Crystal, Symmetry, System, Functional, Remark, Result
interstitial H in amorphous In-Ga-Zn oxide (In:Ga:Zn = 2:1:2), -, 161-atom sample no. 5, HSE06 + transition-state theory with r2SCAN prefactors, "a learned potential made the glass; the activation energy is too high, to judge by measurements", "activation energy of the defect's diffusivity (charge +1, 100 to 400 °C) 1.39 eV; log10 of the diffusivity's Arrhenius prefactor in cm²/s (charge +1, 100 to 400 °C) -1.6"
dissociative electron attachment to gas-phase ZnBr2 yielding Br⁻ and ZnBr, -, -, PBE0-D3(BJ)//ωB97X-D3(BJ), not checked against measurements, thermochemical threshold energy at 0 K 0.52 eV
iridium, #225, "compressed along the [111] axis, cell otherwise free to relax", r2SCAN, -, distance between the Ir-Ir neighbours that the load stretches most (at 0% compressive strain) 2.718 Å; distance between the Ir-Ir neighbours that the load stretches most (at 0.8% compressive strain) 2.722 Å; distance between the Ir-Ir neighbours that the load stretches most (at 2% compressive strain) 2.730 Å; distance between the Ir-Ir neighbours that the load stretches most (at 4% compressive strain) 2.744 Å; distance between the Ir-Ir neighbours that the load stretches most (at 6% compressive strain) 2.761 Å; distance between the Ir-Ir neighbours that the load stretches most (at 8% compressive strain) 2.780 Å
Au2Ga2In, #194, -, RPBE, not checked against measurements, "product ρλ of resistivity and mean free path (constant mean free path, along a) 11.0 ×10⁻¹⁶ Ω m²; product ρλ of resistivity and mean free path (constant mean free path, along c) 15.2 ×10⁻¹⁶ Ω m²; product ρλ of resistivity and mean free path (constant mean free path, averaged over directions) 12.1 ×10⁻¹⁶ Ω m²"
InGaZnO4 quenched into the amorphous state at 270 K ps⁻¹, -, "O atom (bonded to 1 Ga and 2 Zn; 3.02 Å from the defect) at interstitial H (charge +1; as a hydroxyl; nearest metals Zn at 2.4 Å, Zn at 2.5 Å, Ga at 2.6 Å, In at 2.8 Å and Zn at 2.8 Å)", r2SCAN, such values missed their lab check; a learned potential made the glass; includes a lasting rearrangement of the glass, quadrupole coupling C_Q of ¹⁷O 5.53 MHz; field-gradient asymmetry η 0.31
"F_i defect in amorphous In-Ga-Zn oxide, cation ratio In:Ga:Zn = 2:1:3", -, "site occupied as fluoride at defect charge -1, Zn cations 2.08, 2.08 and 2.37 Å from F, electron chemical potential at the CBM, ½F2 reference state", DD-PBE0, a learned potential made the glass; not checked against measurements; one site in one model, formation energy (charge -1) -3.10 eV
gas-phase reaction between RhCl(CO)2 and SiH2 yielding the insertion product Rh(SiH2Cl)(CO)2, -, -, ωB97X-D3(BJ), the bond is only partly broken in the product, reaction entropy at 298 K and 1 bar -164.2 J/(mol K); zero-point contribution to the reaction enthalpy 15.4 kJ/mol
Ge(110) slab with H atoms on the remaining surface sites, -, "band of the rock of SiH2 bonded to C and Ge (mixed with the rock of CH3 bonded to Si; one mode per cell) at the reacting site after the step SiH3CH3(g) → SiH2CH3* + H* (at two bonded surface atoms (bare Ge and bare Ge)), simulation cell of 1.4 nm²", r2SCAN+rVV10, "not checked against measurements; this method's intensities are noisy on Si and Ge, and weak ones by twofold or more; the product may have lower forms", "infrared intensity (per cell, field normal to the surface) 0.1 km/mol"
the aqueous cleavage of the Si-Si bond of Si(OSiH3)2(SiH3)-SiH3 (a cluster model of silicon under its native oxide) by water, -, "3 further explicit waters, in pure water, direct path with no adduct", LC-ωPBE-D3(BJ)/SMD//B3LYP-D4, this method missed its lab check; the change with temperature is unreliable, "log10 of the Eyring rate per bond in s⁻¹ (80 °C, in pure water) -3.3; log10 of the Eyring rate per bond in s⁻¹ (160 °C, in pure water) -1.8"
an isolated pair of neutral Se and Rb atoms, -, "lowest electronic state found, head-on collision, by centre-of-mass energy", scalar-relativistic LDA, not checked against measurements, distance of closest approach (at 1 eV) 2.022 Å; distance of closest approach (at 3 eV) 1.909 Å; distance of closest approach (at 10 eV) 1.687 Å; distance of closest approach (at 30 eV) 1.417 Å; distance of closest approach (at 100 eV) 1.119 Å; distance of closest approach (at 300 eV) 0.852 Å
Nb on Ti's site in free-standing monolayer TiS3, -, -, HSE06, "a lower bound, as the guest's own compounds aren't counted; not checked against measurements", "formation energy when neutral (Ti-rich, with Nb from bcc Nb) 0.76 eV; formation energy when neutral (S-rich, with Nb from bcc Nb) -3.72 eV"
"NH2/NH-terminated a-Si3N4 (4.3 and 4.3 nm⁻², respectively) versus OH-terminated a-SiO2 (4.1 nm⁻²)", -, "initial uptake of tricarbonyl(trimethylenemethane)ruthenium after the inhibitor acetic acid (100 Pa; a layer with a one-molecule gap in each cell wherever it stays), gas-phase precursor at a pressure of 10 Pa", transition-state theory on ωB97M-V//r2SCAN+rVV10 (no better than guessing on published processes), "r2SCAN+rVV10 missed its lab check on sticking probabilities; first steps on ideal surfaces, not a film's selectivity; one patch of a glass that a learned potential made; the limits are for a further step that takes 1 s or no time; the reference surface relaxed to a lower form; the slab has a lower form; this approach missed its lab check on selectivity; uptake on Si3N4 may be too low", lower limit of log10 of the uptake rate on Si3N4 over that on SiO2 (250 °C) -0.6; upper limit of log10 of the uptake rate on Si3N4 over that on SiO2 (250 °C) 1.7
a-InGaZnO (In:Ga:Zn = 10:1:1), -, "In atom (bonded to 5 O; to 6 O without the defect; 2.90 Å from the defect) at interstitial H (charge -1; as H on metal; nearest metals In at 1.8 Å, In at 2.1 Å, In at 2.9 Å, In at 2.9 Å and In at 3.2 Å)", r2SCAN, "not checked against measurements; a learned potential made the glass; usually not the lowest form at this charge; without the cell's charged background, about 0.2 eV higher per unit of positive charge; with the core hole its sign may differ", initial-state In 1s binding-energy shift (relative to its element's mean in the defect-free film) 0.22 eV; initial-state In 1s binding-energy shift (relative to the same atom without the defect) 0.42 eV
electron-induced dipolar dissociation of gaseous NbF5(OH2) into F⁻ and NbF4(OH2)⁺, -, -, PBE0-D3(BJ)//ωB97X-D3(BJ), not checked against measurements, thermochemical threshold energy at 0 K 9.31 eV
gas-phase dissociation Zr(MeCp)2Me(OMe)⁺ → Zr(MeCp)2(OMe)⁺ + CH3, -, -, ωB97M-V//ωB97X-D3(BJ), not checked against measurements, dissociation energy at 0 K 0.57 eV
"(2×2)-O/Ru(0001) (0.25 ML, hcp hollow)", -, "O atom (bonded to O, and to Ru of the surface) of intact adsorbed O2, coverage 0.99 × 10¹⁴ cm⁻²", r2SCAN+rVV10, "at best metastable, as a reacted form is lower", bond length O-O 1.44 Å; bond length O-Ru (to the surface) 1.97 Å; height above the adsorbate-free surface's top heavy atom 0.7 Å
monoclinic HfO2(-111) hydroxylated to 2.3 bridged and 2.3 terminal OH groups/nm², -, "C atom (bonded to 2 H, O and C) of intact adsorbed SiMe3(OEt), coverage 0.76 × 10¹⁴ cm⁻²", r2SCAN ΔSCF on r2SCAN+rVV10 geometries, not checked against measurements, "core-level C 1s binding-energy shift (relative to C bonded to 2 H, O and C in gaseous SiMe3(OEt)) -0.39 eV; initial-state part of the C 1s shift (relative to C bonded to 2 H, O and C in gaseous SiMe3(OEt)) 0.82 eV; final-state (screening) part of the C 1s shift (relative to C bonded to 2 H, O and C in gaseous SiMe3(OEt)) -1.21 eV"
amorphous Ga2O3, -, "O atom (bonded to 3 Ga; 2.57 Å from the defect) at interstitial H (charge -1; as H on metal; nearest metals Ga at 1.6 Å, Ga at 1.7 Å, Ga at 2.5 Å, Ga at 2.6 Å and Ga at 3.2 Å)", HSE06 on r2SCAN geometries, such values missed their lab check; a learned potential made the glass; usually not the lowest form at this charge, quadrupole coupling C_Q of ¹⁷O 5.23 MHz
amorphous In-Ga-Zn oxide (In:Ga:Zn = 2:1:1), -, "In atom (bonded to 6 O; 3.83 Å from the defect) at an O vacancy (charge +2; the missing O was bonded to 2 In and 1 Zn; nearest metals In at 2.5 Å, In at 2.5 Å, Zn at 2.6 Å, Ga at 2.7 Å and Ga at 3.4 Å)", r2SCAN, "not checked against measurements; a learned potential made the glass; without the cell's charged background, about 0.2 eV higher per unit of positive charge; with the core hole its sign may differ", initial-state In 1s binding-energy shift (relative to its element's mean in the defect-free film) -0.52 eV; initial-state In 1s binding-energy shift (relative to the same atom without the defect) 0.09 eV
gas-phase dissociation SiCl(OMe) → SiCl + OCH3, -, -, B2GP-PLYP-D3(BJ)//ωB97X-D3(BJ), not checked against measurements, bond dissociation energy at 0 K 4.80 eV
gaseous LaO(OH), -, name: hydroxooxolanthanum, PBE0-D3(BJ)//ωB97X-D3(BJ), not checked against measurements, vertical ionization energy 8.36 eV; adiabatic ionization energy 8.03 eV; vertical electron affinity 0.70 eV; adiabatic electron affinity 0.67 eV; anion vertical detachment energy 0.81 eV
bare Ru(0001) as against amorphous SiO2 with 4.1 × 10¹⁴ OH/cm², -, "initial uptake of bis(cyclopentadienyl)ruthenium after the inhibitor acetic acid (100 Pa; a full layer wherever it stays), gas-phase precursor at a pressure of 10 Pa", transition-state theory on optB88-vdW//r2SCAN+rVV10 (no better than guessing on published processes), "r2SCAN+rVV10 missed its lab check on sticking probabilities; first steps on ideal surfaces, not a film's selectivity; one patch of a glass that a learned potential made; the slab has a lower form; this approach missed its lab check on selectivity; uptake on Ru(0001) may be too low; uptake on SiO2 may be too high", log10 of the uptake rate on Ru(0001) over that on SiO2 (150 °C) -39.3
*CH3C(CH2)N → *CH3C(CH)N + *H on the Co/Si-terminated CoSi(100) facet, -, -, optB88-vdW//rev-vdW-DF2, not checked against measurements, reaction energy (each species adsorbed separately) 0.16 eV
yttrium, #194, glide on (11-22) with slip vector 1/3[-1-123], PBEsol on r2SCAN geometries, not checked against measurements, unstable stacking fault energy (relaxed only along the normal) 704 mJ/m²